Relaxed structures from a DFT study of a Ga vacancy near the interface of SiO2 on the polar faces of GaN

They can include metastable forms and reference structures, such as a clean host or a free molecule. Learned potentials proposed many of the starting structures, and made any amorphous part.

A periodic cell (Ga78H6N75O73Si33, charge +1), relaxed in r2SCAN:
265
Lattice="11.4786 0 0 -0.4415 11.4701 0 0.483 -0.349 25.1699" pbc="T T T"
N 2.271 8.85 0.31
N 8.462 7.224 0.473
Ga 4.114 9.396 0.49
N 4.626 11.211 0.58
N 9.381 4.194 0.69
N 6.253 4.884 0.716
N 3.214 5.743 0.683
N 0.117 6.493 0.697
N 5.429 7.957 0.659
N 1.906 0.459 0.839
N 10.721 9.569 0.846
N 7.721 10.377 0.805
N 10.322 1.189 0.912
N 7.208 1.937 0.91
N 1.017 3.471 0.854
N 4.116 2.739 0.981
Ga 1.887 7.06 1.221
Ga 11.125 4.746 1.349
Ga 8.01 5.449 1.252
Ga 10.248 7.737 1.264
Ga 7.192 8.555 1.347
Ga 1.048 10.09 1.295
Ga 6.784 0.127 1.401
Ga 3.724 0.905 1.356
Ga 8.994 2.447 1.439
Ga 2.765 4.017 1.445
Ga 4.989 6.195 1.401
Ga 0.571 1.705 1.505
Ga 5.891 3.212 1.544
Ga 9.45 10.893 1.506
N 8.063 5.503 3.247
N 1.908 7.039 3.227
N 7.313 8.593 3.219
N 3.696 0.876 3.344
N 11.152 4.715 3.313
N 4.947 6.16 3.274
N 10.269 7.765 3.255
N 1.064 10.066 3.272
N 6.788 0.131 3.357
N 0.605 1.666 3.427
N 8.979 2.448 3.393
N 2.751 3.971 3.381
N 4.285 9.143 3.404
N 9.439 10.867 3.429
N 5.888 3.194 3.458
Ga 0.105 6.5 3.906
Ga 8.462 7.284 3.926
N 5.034 8.433 3.908
Ga 10.723 9.534 3.946
Ga 1.923 0.377 3.992
Ga 10.306 1.177 4.039
Ga 7.232 1.94 4.026
Ga 4.094 2.722 4.014
Ga 0.999 3.47 4.008
Ga 9.372 4.261 3.964
Ga 6.3 5.059 3.979
Ga 3.254 5.771 3.956
Ga 2.155 8.727 4.037
Ga 7.653 10.277 3.982
Ga 4.641 11.308 4.091
N 1.912 0.37 5.937
N 1.008 3.462 5.94
N 9.372 4.253 5.919
N 6.294 5.052 5.943
N 3.255 5.783 5.913
N 0.129 6.524 5.882
N 8.465 7.292 5.91
N 2.408 8.812 5.925
N 10.776 9.551 5.903
N 7.623 10.297 5.946
N 10.292 1.157 5.985
N 7.18 1.923 5.961
N 4.089 2.678 5.964
N 4.573 11.044 5.974
Ga 11.151 4.728 6.547
Ga 1.908 7.013 6.544
Ga 10.255 7.791 6.546
Ga 6.793 0.134 6.617
Ga 3.656 0.88 6.604
Ga 0.603 1.671 6.588
Ga 8.952 2.458 6.557
Ga 5.863 3.242 6.572
Ga 2.766 3.996 6.575
Ga 8.054 5.517 6.608
Ga 5 6.341 6.62
Ga 7.13 8.532 6.619
Ga 4.238 9.196 6.628
Ga 1.037 10.079 6.618
Ga 9.424 10.805 6.563
N 3.655 0.894 8.536
N 0.618 1.661 8.539
N 8.931 2.449 8.48
N 5.853 3.229 8.516
N 2.727 4.007 8.512
N 11.149 4.71 8.487
N 1.934 7.04 8.458
N 10.266 7.792 8.498
N 9.443 10.802 8.508
N 6.776 0.136 8.556
N 8.04 5.504 8.572
N 4.995 6.275 8.58
N 7.198 8.551 8.58
N 4.141 9.306 8.59
N 1.028 10.084 8.578
Ga 10.277 1.167 9.037
Ga 0.16 6.515 9.023
Ga 4.06 2.728 9.089
Ga 7.174 1.951 9.157
Ga 0.983 3.454 9.209
Ga 9.381 4.216 9.151
Ga 3.218 5.765 9.211
Ga 8.521 7.274 9.226
Ga 2.346 8.787 9.178
Ga 10.752 9.533 9.232
Ga 7.687 10.337 9.204
Ga 4.557 11.125 9.164
Ga 1.916 0.393 9.264
Ga 6.276 4.98 9.268
Ga 5.469 8.02 9.277
N 10.239 1.178 10.911
N 0.23 6.519 10.885
N 3.993 2.757 10.967
N 7.132 1.954 11.1
N 9.363 4.202 11.087
N 3.231 5.761 11.129
N 2.383 8.793 11.119
N 7.749 10.362 11.145
N 4.542 11.148 11.138
N 0.905 3.425 11.227
N 8.517 7.265 11.198
N 1.936 0.405 11.306
N 6.222 4.952 11.275
N 5.49 8.049 11.278
N 10.795 9.481 11.264
Ga 4.133 9.341 11.534
Ga 11.111 4.839 11.628
Ga 6.809 0.159 11.73
Ga 0.437 1.569 11.734
Ga 8.93 2.412 11.689
Ga 10.356 7.588 11.702
Ga 9.546 10.904 11.708
Ga 3.758 1.048 11.772
Ga 5.727 3.117 11.751
Ga 2.723 3.994 11.818
Ga 8.024 5.444 11.793
Ga 1.897 6.994 11.816
Ga 7.283 8.612 11.922
Ga 1.099 10.031 11.934
Ga 4.918 6.259 11.994
O 10.632 6.043 13.074
O 10.97 0.329 13.206
O 4.893 2.034 13.218
H 2.735 3.928 13.34
H 1.674 6.923 13.322
O 8.938 1.98 13.448
O 6.65 -0.18 13.464
O 8.185 5.301 13.58
O 7.422 8.926 13.712
O 1.464 9.763 13.674
O 4.805 6.368 13.814
Si 9.828 0.924 14.278
Si 9.607 5.577 14.264
Si 7.083 10.345 14.429
Si 4.967 2.423 14.822
O 8.508 11.112 14.765
O 6.061 3.64 14.877
O 3.162 8.078 14.919
Si 2.392 9.501 14.948
O 3.561 10.643 14.938
O 10.144 4.243 14.973
Si 3.93 6.671 15.14
O 3.511 2.904 15.329
O 2.816 5.482 15.335
O 9.627 6.828 15.291
O 10.582 1.677 15.491
O 5.445 1.198 15.749
O 0.983 3.497 15.691
O 6.104 10.231 15.73
Si 2.497 4.013 15.934
Si 10.896 3.204 15.952
O 7.365 5.85 16.039
Si 4.741 11.079 15.972
Si 6.777 4.32 16.169
O 1.541 9.6 16.304
Si 8.514 6.952 16.446
O 4.78 6.79 16.554
O 7.907 3.304 16.708
O 8.177 8.53 16.652
O 10.482 9.894 16.821
O 5.621 4.443 17.305
O 10.352 3.356 17.488
O 2.646 4.082 17.519
Si 0.47 9.608 17.482
Si 9.01 9.668 17.47
O 4.207 10.809 17.474
O 8.093 10.987 17.669
Si 5.263 5.932 17.866
O 9.107 6.484 17.878
Si 8.818 3.21 18.056
O 0.488 8.168 18.248
O 0.871 10.801 18.523
O 6.591 6.431 18.703
O 8.563 1.825 18.833
Si 2.733 4.865 18.909
O 4.052 5.814 18.926
Si 4.854 -0.163 18.999
Si 7.988 0.326 18.98
O 9.379 9.216 18.992
O 6.396 0.291 19.128
O 8.354 4.369 19.101
O 1.434 5.801 19.147
Si 8.128 5.976 19.068
O 3.963 1.17 19.265
Si 0.969 7.3 19.529
Si 1.16 -0.129 20.048
O 2.864 3.671 19.971
O 4.008 10.059 19.986
O 2.254 8.05 20.161
O 1.618 1.405 20.279
Si 3.093 2.109 20.269
Si 9.412 10.119 20.343
O 8.111 11.072 20.327
O 8.591 6.631 20.466
O 10.662 11.131 20.486
O 11.228 7.15 20.608
Si 2.836 9.372 20.88
O 1.647 10.457 21.03
Si 9.778 7.383 21.271
O 9.472 8.966 21.463
O 3.928 2.2 21.653
O 5.325 0.036 22.262
O 3.188 8.894 22.411
Si 4.81 1.478 22.764
O 9.705 6.79 22.812
O 6.072 2.16 23.544
O 4.887 4.342 23.538
O 11.053 4.571 23.521
O 2.316 5.081 23.519
O 7.023 6.571 23.533
O 1.011 7.662 23.451
O 9.772 2.2 23.631
O 8.354 4.376 23.602
O 7.88 -0.24 23.683
O 1.128 1.231 23.749
O 4.362 6.821 23.699
Si 2.177 8.718 23.678
Ga 5.697 10.851 23.702
O 8.228 8.651 23.777
O 5.473 9.024 23.766
O 1.591 10.23 23.822
O 9.971 10.614 23.838
O 3.71 1.018 23.932
Ga 0.732 5.899 23.893
Si 8.563 7.076 23.912
Si 9.784 3.749 24.032
Ga 6.607 3.937 23.959
Ga 10.869 0.88 24.105
Si 3.777 5.338 24.06
Si 5.787 7.474 24.058
Si 2.31 0.293 24.244
Si 8.486 10.165 24.221
H 1.507 3.059 25
H 11.136 9.346 24.999
H 7.672 1.569 25.054
H 4.67 2.411 25.134

A periodic cell (Ga78H6N75O73Si33, charge +3), relaxed in r2SCAN:
265
Lattice="11.4786 0 0 -0.4415 11.4701 0 0.483 -0.349 25.1699" pbc="T T T"
N 2.275 8.889 0.296
N 8.454 7.278 0.476
Ga 4.093 9.478 0.588
N 9.372 4.237 0.692
N 3.264 5.819 0.741
N 0.113 6.536 0.689
N 5.43 8.06 0.656
N 1.913 0.492 0.832
N 1.032 3.523 0.838
N 6.217 4.973 0.806
N 10.713 9.61 0.831
N 7.715 10.468 0.775
N 10.339 1.25 0.882
N 7.167 1.963 0.883
N 4.108 2.731 0.951
Ga 1.876 7.109 1.201
Ga 10.246 7.783 1.249
Ga 11.127 4.784 1.333
Ga 8.012 5.5 1.254
Ga 1.042 10.127 1.273
Ga 8.979 2.477 1.407
Ga 2.786 4.053 1.406
Ga 5.008 6.346 1.442
Ga 7.211 8.642 1.351
Ga 6.781 0.161 1.459
Ga 3.663 0.943 1.492
Ga 0.583 1.751 1.483
Ga 5.869 3.247 1.54
N 4.517 11.007 1.497
Ga 9.463 10.957 1.48
N 1.914 7.085 3.214
N 10.287 7.809 3.241
N 7.31 8.634 3.214
N 2.785 4.047 3.348
N 11.165 4.755 3.298
N 8.069 5.557 3.256
N 1.075 10.121 3.253
N 6.884 0.239 3.404
N 3.624 1.037 3.441
N 0.599 1.72 3.405
N 8.981 2.51 3.365
N 9.454 10.917 3.403
N 5.871 3.281 3.457
N 4.997 6.477 3.537
Ga 4.642 11.355 3.842
Ga 0.086 6.531 3.9
Ga 8.48 7.346 3.898
Ga 10.713 9.582 3.932
Ga 1.894 0.433 4.018
Ga 10.3 1.23 4.018
Ga 7.252 2.014 4.046
Ga 1.006 3.505 3.994
Ga 9.394 4.297 3.961
Ga 6.38 5.058 4.047
Ga 3.139 5.791 4.003
Ga 2.071 8.754 4.045
Ga 7.665 10.316 3.962
Ga 4.092 2.796 4.069
N 4.92 7.741 4.203
N 5.093 7.786 5.466
N 4.566 11.073 5.801
N 1.886 0.383 5.947
N 0.999 3.462 5.922
N 9.385 4.259 5.913
N 3.192 5.726 5.918
N 0.142 6.52 5.868
N 8.52 7.269 5.889
N 2.317 8.823 5.907
N 10.754 9.567 5.889
N 7.655 10.328 5.926
N 10.295 1.188 5.964
N 7.194 1.926 5.966
N 4.094 2.709 5.995
N 6.348 4.969 5.966
Ga 3.656 0.89 6.547
Ga 10.317 7.79 6.548
Ga 4.092 9.341 6.475
Ga 6.771 0.132 6.559
Ga 0.593 1.687 6.601
Ga 8.957 2.469 6.572
Ga 5.882 3.192 6.613
Ga 2.726 3.958 6.612
Ga 11.156 4.726 6.557
Ga 8.085 5.505 6.639
Ga 4.967 6.117 6.596
Ga 1.898 7.008 6.563
Ga 0.99 10.11 6.631
Ga 9.454 10.862 6.563
Ga 7.489 8.621 6.68
N 4.158 9.287 8.432
N 6.771 0.127 8.505
N 3.66 0.878 8.489
N 0.618 1.664 8.542
N 8.934 2.447 8.486
N 5.855 3.22 8.536
N 2.72 3.994 8.528
N 11.152 4.706 8.49
N 4.998 6.262 8.516
N 1.933 7.034 8.457
N 10.272 7.792 8.491
N 7.213 8.547 8.546
N 9.448 10.804 8.501
N 8.048 5.501 8.582
N 1.026 10.082 8.574
Ga 0.16 6.508 9.042
Ga 10.283 1.169 9.055
Ga 4.059 2.706 9.09
Ga 2.362 8.787 9.144
Ga 4.558 11.109 9.12
Ga 7.176 1.936 9.162
Ga 0.978 3.45 9.242
Ga 9.389 4.206 9.174
Ga 3.219 5.755 9.209
Ga 5.459 8.015 9.207
Ga 10.754 9.531 9.25
Ga 7.687 10.361 9.205
Ga 1.923 0.394 9.261
Ga 6.279 4.971 9.279
Ga 8.541 7.257 9.253
N 10.241 1.17 10.921
N 0.23 6.509 10.896
N 3.99 2.741 10.961
N 7.131 1.939 11.097
N 9.366 4.192 11.1
N 3.238 5.753 11.111
N 2.402 8.79 11.079
N 7.749 10.354 11.132
N 4.544 11.132 11.088
N 0.905 3.417 11.247
N 8.521 7.258 11.2
N 5.492 8.038 11.207
N 1.939 0.396 11.298
N 6.221 4.945 11.268
N 10.795 9.47 11.262
Ga 4.146 9.334 11.523
Ga 6.803 0.147 11.729
Ga 8.927 2.401 11.702
Ga 11.114 4.832 11.657
Ga 10.361 7.577 11.732
Ga 9.547 10.895 11.722
Ga 3.764 1.032 11.772
Ga 0.437 1.553 11.755
Ga 5.722 3.102 11.752
Ga 2.73 3.985 11.821
Ga 8.022 5.434 11.803
Ga 1.91 6.991 11.802
Ga 7.274 8.603 11.91
Ga 1.107 10.018 11.918
Ga 4.917 6.253 11.988
O 10.625 6.043 13.087
O 10.952 0.309 13.215
O 4.887 2.01 13.206
H 2.771 3.95 13.342
H 1.7 6.926 13.308
O 8.902 1.943 13.449
O 6.151 11.226 13.444
O 8.177 5.295 13.583
O 1.461 9.714 13.648
O 7.386 8.892 13.7
O 4.784 6.37 13.798
Si 9.798 0.896 14.286
Si 9.598 5.56 14.28
Si 7.04 10.309 14.428
O 8.467 11.081 14.75
Si 4.948 2.401 14.818
O 6.044 3.615 14.874
O 3.139 8.047 14.938
Si 2.373 9.47 14.943
O 3.534 10.618 14.927
O 10.131 4.212 14.964
Si 3.918 6.644 15.145
O 3.487 2.871 15.318
O 2.817 5.445 15.348
O 9.62 6.801 15.314
O 10.554 1.648 15.494
O 5.432 1.173 15.734
O 0.965 3.471 15.7
O 6.067 10.208 15.736
Si 2.482 3.977 15.948
Si 10.877 3.175 15.958
Si 4.702 11.062 15.97
O 7.365 5.795 16.052
Si 6.76 4.273 16.181
O 1.506 9.586 16.286
O 4.782 6.76 16.549
Si 8.496 6.912 16.461
O 7.875 3.241 16.726
O 8.138 8.489 16.651
O 10.45 9.844 16.81
O 5.598 4.406 17.31
O 10.325 3.323 17.491
O 2.631 4.027 17.537
Si 0.443 9.586 17.469
Si 8.981 9.624 17.458
O 4.134 10.832 17.47
O 8.081 10.954 17.672
Si 5.246 5.898 17.865
O 9.089 6.459 17.899
Si 8.797 3.165 18.067
O 0.489 8.16 18.261
O 0.821 10.8 18.498
O 6.57 6.393 18.712
O 8.551 1.78 18.863
Si 2.718 4.83 18.916
O 4.029 5.788 18.921
Si 4.807 -0.165 18.998
Si 7.951 0.289 18.967
O 9.344 9.175 18.985
O 6.361 0.254 19.09
O 8.333 4.329 19.11
O 1.416 5.769 19.145
Si 8.104 5.935 19.077
O 3.944 1.161 19.358
Si 0.947 7.265 19.529
Si 1.096 -0.133 20.018
O 2.858 3.659 20.013
O 3.971 10.027 19.969
O 2.221 8.001 20.212
O 1.554 1.398 20.277
Si 3.031 2.096 20.329
Si 9.371 10.083 20.324
O 8.015 10.985 20.342
O 8.557 6.592 20.485
O 10.591 11.13 20.454
O 11.199 7.116 20.602
Si 2.777 9.364 20.854
O 1.581 10.437 20.999
Si 9.753 7.354 21.259
O 9.439 8.941 21.456
O 3.761 2.155 21.791
O 5.462 0.214 21.857
O 3.198 8.988 22.41
Si 4.837 1.438 22.731
Ga 6.032 10.588 22.732
O 9.691 6.796 22.821
O 1.042 7.664 23.406
O 6.027 2.196 23.533
O 4.914 4.45 23.544
O 11.05 4.603 23.522
O 7.015 6.656 23.541
O 7.886 -0.242 23.552
O 9.811 2.233 23.63
O 2.34 5.114 23.617
O 1.257 1.273 23.744
O 8.327 4.389 23.656
O 4.353 6.928 23.721
Si 2.177 8.741 23.665
O 8.262 8.713 23.774
O 5.538 9.159 23.754
O 1.507 10.215 23.846
O 9.995 10.694 23.832
O 3.912 0.663 23.894
Ga 0.729 5.928 23.879
Si 8.567 7.132 23.915
Si 9.785 3.78 24.037
Ga 6.587 3.965 23.958
Ga 10.968 0.947 24.073
Si 3.808 5.426 24.093
Si 5.788 7.569 24.064
Si 2.38 0.253 24.232
Si 8.517 10.232 24.206
H 7.599 1.582 25.027
H 1.528 3.11 24.984
H 11.144 9.387 24.984
H 4.694 2.35 25.106

A periodic cell (Ga78H6N75O73Si33, charge +1), relaxed in r2SCAN:
265
Lattice="11.4786 0 0 -0.4415 11.4701 0 0.483 -0.349 25.1699" pbc="T T T"
N 2.303 8.869 0.304
N 8.496 7.272 0.472
N 5.467 8.072 0.637
Ga 4.118 9.465 0.593
N 9.398 4.233 0.697
N 3.296 5.813 0.749
N 0.141 6.52 0.7
N 6.233 4.989 0.806
N 7.758 10.487 0.772
N 1.949 0.473 0.855
N 10.371 1.246 0.9
N 7.194 1.98 0.899
N 1.057 3.513 0.859
N 10.774 9.608 0.861
N 4.132 2.735 0.968
Ga 8.034 5.502 1.267
Ga 1.9 7.084 1.252
Ga 10.285 7.78 1.276
N 4.562 11.046 1.337
Ga 9.006 2.474 1.426
Ga 2.811 4.052 1.438
Ga 11.15 4.775 1.366
Ga 7.252 8.652 1.352
Ga 1.113 10.099 1.356
Ga 6.8 0.167 1.454
Ga 3.71 0.935 1.503
Ga 0.62 1.737 1.512
Ga 5.028 6.382 1.503
Ga 9.508 10.944 1.506
Ga 5.89 3.268 1.564
N 1.914 7.034 3.228
N 10.345 7.792 3.247
N 7.443 8.658 3.179
N 11.175 4.739 3.319
N 8.081 5.556 3.251
N 1.241 10.026 3.312
N 6.891 0.237 3.401
N 0.643 1.686 3.428
N 9 2.494 3.378
N 2.79 4.018 3.369
N 9.538 10.9 3.418
N 3.684 1.001 3.453
N 5.881 3.328 3.474
N 4.928 6.546 3.533
Ga 0.14 6.528 3.92
Ga 8.536 7.342 3.893
Ga 10.832 9.548 3.943
Ga 1.947 0.376 4.029
Ga 10.332 1.213 4.035
Ga 7.253 2.034 4.045
Ga 1.023 3.488 4.008
Ga 9.393 4.297 3.966
Ga 6.34 5.172 4.039
Ga 3.197 5.79 4.003
Ga 7.718 10.324 3.958
Ga 4.686 11.348 3.96
Ga 4.107 2.79 4.075
Ga 2.478 8.648 4.074
N 4.788 7.968 4.218
N 5.238 7.955 5.68
N 0.981 3.454 5.938
N 9.36 4.256 5.916
N 3.166 5.731 5.933
N 0.113 6.519 5.889
N 8.497 7.277 5.868
N 10.75 9.561 5.895
N 7.631 10.324 5.909
N 4.546 11.072 5.877
N 1.884 0.376 5.961
N 10.277 1.171 5.978
N 7.168 1.943 5.967
N 4.077 2.711 6.004
N 6.292 5.026 5.964
N 2.308 8.814 5.972
Ga 7.123 8.523 6.408
Ga 11.134 4.73 6.548
Ga 10.249 7.797 6.533
Ga 9.407 10.814 6.542
Ga 6.771 0.131 6.557
Ga 3.645 0.894 6.567
Ga 0.578 1.671 6.595
Ga 8.942 2.465 6.559
Ga 5.86 3.237 6.595
Ga 2.715 3.977 6.607
Ga 8.051 5.527 6.603
Ga 4.915 6.236 6.586
Ga 1.871 7.013 6.568
Ga 4.085 9.294 6.556
Ga 0.99 10.084 6.616
N 7.14 8.533 8.436
N 6.745 0.132 8.508
N 3.632 0.887 8.511
N 0.588 1.658 8.545
N 8.909 2.447 8.48
N 5.829 3.224 8.53
N 2.691 3.994 8.534
N 11.122 4.704 8.489
N 4.956 6.261 8.54
N 1.902 7.029 8.476
N 10.238 7.791 8.487
N 4.115 9.303 8.519
N 9.414 10.797 8.491
N 8.016 5.499 8.562
N 0.996 10.084 8.58
Ga 10.247 1.157 9.031
Ga 0.124 6.511 9.024
Ga 7.151 1.937 9.141
Ga 4.034 2.715 9.083
Ga 9.353 4.213 9.149
Ga 7.643 10.308 9.128
Ga 4.534 11.117 9.126
Ga 1.892 0.388 9.248
Ga 0.949 3.447 9.221
Ga 3.189 5.756 9.211
Ga 8.473 7.287 9.17
Ga 5.439 8.014 9.201
Ga 2.32 8.785 9.152
Ga 10.722 9.531 9.219
Ga 6.246 4.981 9.253
N 10.208 1.168 10.906
N 0.197 6.508 10.886
N 3.962 2.744 10.963
N 7.104 1.937 11.086
N 9.332 4.192 11.085
N 3.202 5.75 11.126
N 2.359 8.785 11.098
N 7.71 10.341 11.087
N 4.514 11.134 11.104
N 0.874 3.414 11.238
N 8.479 7.261 11.158
N 5.462 8.034 11.222
N 1.909 0.394 11.3
N 6.192 4.945 11.261
N 10.764 9.472 11.251
Ga 4.111 9.328 11.494
Ga 11.08 4.83 11.63
Ga 6.781 0.137 11.695
Ga 0.407 1.553 11.726
Ga 8.897 2.401 11.681
Ga 5.699 3.104 11.73
Ga 10.316 7.583 11.674
Ga 9.505 10.887 11.677
Ga 3.731 1.031 11.755
Ga 2.695 3.982 11.817
Ga 7.993 5.442 11.773
Ga 1.869 6.987 11.803
Ga 7.246 8.604 11.885
Ga 1.07 10.018 11.916
Ga 4.89 6.253 11.975
O 10.6 6.029 13.073
O 10.923 0.297 13.197
O 4.861 2.019 13.208
H 2.715 3.928 13.34
H 1.657 6.921 13.311
O 8.903 1.966 13.442
O 6.176 11.282 13.436
O 8.146 5.308 13.566
O 7.377 8.921 13.681
O 1.434 9.73 13.657
O 4.767 6.36 13.801
Si 9.789 0.903 14.264
Si 9.57 5.562 14.255
Si 7.038 10.336 14.408
Si 4.928 2.405 14.809
O 8.46 11.1 14.768
O 6.026 3.619 14.877
O 3.132 8.057 14.939
Si 2.36 9.477 14.933
O 3.522 10.627 14.926
O 10.091 4.224 14.975
Si 3.906 6.651 15.139
O 3.472 2.88 15.326
O 9.598 6.805 15.294
O 2.8 5.46 15.366
O 10.553 1.656 15.475
O 5.409 1.184 15.741
O 0.943 3.494 15.698
O 6.06 10.222 15.717
Si 10.856 3.183 15.943
Si 2.465 3.987 15.946
Si 4.694 11.068 15.963
O 7.348 5.799 16.05
Si 6.745 4.276 16.175
O 1.51 9.588 16.291
Si 8.486 6.914 16.447
O 4.772 6.766 16.55
O 8.132 8.492 16.649
O 7.859 3.243 16.724
O 10.453 9.844 16.807
O 5.59 4.409 17.312
Si 8.98 9.628 17.448
O 10.312 3.317 17.485
O 2.615 4.022 17.537
Si 0.445 9.588 17.469
O 4.137 10.823 17.468
O 8.081 10.959 17.665
Si 5.238 5.902 17.862
O 9.081 6.457 17.883
Si 8.785 3.167 18.061
O 0.492 8.159 18.259
O 0.823 10.802 18.497
O 6.564 6.398 18.708
O 8.539 1.783 18.858
Si 2.713 4.822 18.917
O 4.024 5.783 18.919
Si 4.805 -0.175 18.998
Si 7.95 0.288 18.963
O 9.343 9.179 18.975
O 6.36 0.245 19.085
O 8.325 4.333 19.102
O 1.414 5.765 19.143
Si 8.101 5.941 19.069
O 3.947 1.158 19.347
Si 0.952 7.264 19.529
Si 1.104 -0.14 20.024
O 2.858 3.65 20.009
O 3.965 10.024 19.971
O 2.232 7.994 20.201
O 1.571 1.386 20.288
Si 3.048 2.088 20.339
Si 9.375 10.084 20.318
O 8.021 10.988 20.332
O 10.592 11.134 20.44
O 8.562 6.6 20.469
O 11.198 7.117 20.589
Si 2.783 9.35 20.871
O 1.575 10.415 20.996
Si 9.758 7.351 21.262
O 9.447 8.94 21.442
O 3.799 2.153 21.781
O 5.49 0.213 21.867
O 3.204 8.965 22.412
Si 4.865 1.436 22.745
Ga 6.074 10.594 22.744
O 9.703 6.788 22.806
O 1.065 7.652 23.414
O 7.945 -0.24 23.531
O 6.056 2.197 23.534
O 4.935 4.44 23.543
O 11.065 4.615 23.516
O 7.058 6.649 23.539
O 9.866 2.233 23.624
O 2.373 5.106 23.616
O 8.351 4.361 23.65
O 4.386 6.912 23.721
Si 2.2 8.726 23.696
O 5.59 9.119 23.658
O 1.293 1.262 23.761
O 8.32 8.717 23.777
O 1.545 10.208 23.844
O 10.043 10.696 23.826
O 3.927 0.672 23.892
Ga 0.765 5.914 23.916
Si 8.601 7.133 23.928
Si 9.813 3.777 24.049
Ga 6.606 3.975 24
Ga 11.006 0.946 24.108
Si 3.837 5.417 24.117
Si 5.822 7.558 24.054
Si 8.566 10.237 24.214
Si 2.409 0.239 24.262
H 7.622 1.605 25.044
H 1.552 3.098 25.006
H 11.23 9.391 25.015
H 4.714 2.353 25.123
